Calculated properties

When LaTiAs2 in Fd-3m is calculated with r²SCAN+rVV10, the magnetic moment is 0.00 μB/atom.
When Ti15CrCu8O4 in R-3m, #166 is calculated with r2SCAN, the magnetic moment is 0.25 μB/atom.
We ran r2SCAN on Cu5Ti5Ta4NbO25 in P21 and found that its magnetic moment is 0.00 μB/atom.
We ran r²SCAN+U+rVV10 on Mn2SnSiO6 in Pnma and found that its magnetic moment is 0.00 μB/atom.
When Mo9Ge in P-1, #2 is calculated with r2SCAN, the magnetic moment is 0.00 μB/atom.
We ran r²SCAN+rVV10 on Ir3In3B in P-62m, #189 and found that its magnetic moment is 0.00 μB/atom.
We ran r²SCAN+rVV10 on TbSn3Bi5 in P4/nmm, #129 (remark: 4f moments left out) and found that its magnetic moment is 0.00 μB/atom.
We ran r2SCAN on Sr3SnOSe4 in Pmc21, #26 and found that its magnetic moment is 0.00 μB/atom.
When K2SeI6 in I4/m is calculated with r²SCAN+rVV10, the magnetic moment is 0.00 μB/atom.
When rubidium ferrite (RbFeO2) in P21/c, #14 is calculated with r²SCAN+U, the magnetic moment is 0.00 μB/atom.
We ran r2SCAN on MnAlSi2 in P21/m (remark: the magnetic order is undecided) and found that its magnetic moment is 0.54 μB/atom.
We ran r²SCAN+rVV10 on MgSc2TaS6 in P-31m, #162 (remark: the magnetic order is undecided) and found that its magnetic moment is 0.09 μB/atom.
We ran r2SCAN on Zr4C3 in P4122 and found that its magnetic moment is 0.00 μB/atom.
When α-lithium aluminum oxide is calculated with r2SCAN, the magnetic moment is 0.00 μB/atom.
When ScCo6Ga6 in Immm, #71 is calculated with PBEsol (remark: the magnetic order is undecided), the magnetic moment is 0.21 μB/atom.
We ran r²SCANh on MgBeH4 in Cmcm, #63 and found that its magnetic moment is 0.00 μB/atom.
When PdNbO4 in C2/c, #15 is calculated with r2SCAN, the magnetic moment is 0.00 μB/atom.
When Zr2As2Te in Pnma, #62 is calculated with r²SCAN+rVV10, the magnetic moment is 0.00 μB/atom.
When titanium diselenide (TiSe2) in R-3c, #167 is calculated with rev-vdW-DF2, the magnetic moment is 0.00 μB/atom.
When Cs2SrSnI6 in P21/c, #14 is calculated with r2SCAN, the magnetic moment is 0.00 μB/atom.
We ran PBEsol on MgHfZn2 in I4/mmm, #139 and found that its magnetic moment is 0.00 μB/atom.
When Ba2OI2 in Ibam is calculated with r2SCAN, the magnetic moment is 0.00 μB/atom.
When IrMo3Te5 in P-1, #2 is calculated with r²SCAN+rVV10 (remark: the magnetic order is undecided), the magnetic moment is 0.03 μB/atom.
We ran r2SCAN on SrGeO2 in Cc, #9 and found that its magnetic moment is 0.00 μB/atom.
We ran r²SCAN+rVV10 on Nb3InBi in P-6m2 and found that its magnetic moment is 0.16 μB/atom.
We ran HSE06 on Li2AgSiO4 in C2/c, #15 and found that its magnetic moment is 0.00 μB/atom.
We ran r2SCAN on Al2SnSi2 in P2 and found that its magnetic moment is 0.00 μB/atom.
We ran r²SCAN+rVV10 on ZnFeAuSe3 in P21, #4 and found that its magnetic moment is 0.01 μB/atom.
When FeSc4SbO10 in Pm is calculated with r²SCAN+U, the magnetic moment is 0.00 μB/atom.
When SnGe2Sb in C2/m, #12 is calculated with r²SCAN+rVV10, the magnetic moment is 0.00 μB/atom.
When TiV3Ru8SnGe3 in Pm-3m, #221 is calculated with r2SCAN, the magnetic moment is 0.19 μB/atom.
We ran rev-vdW-DF2 on PtSnSe3 in Pnma, #62 and found that its magnetic moment is 0.00 μB/atom.